vdW-DF-C09 run on Zn2CuIrBa4 in P-6m2, #187 finished: D(E) averaged from about 0.2 eV below to about 0.2 eV above EF = 0.571 states/eV per atom
LDA run on GaFeMn2 in Fm-3m, #225, (110) facet, slab thickness = 4.1 Å finished: D(E) averaged from about 0.2 eV below to about 0.2 eV above EF = 0.960 states/eV per atom, spin polarisation near the Fermi level = -24.78 %, largest local magnetic moment (spin contribution) = 3.388 μB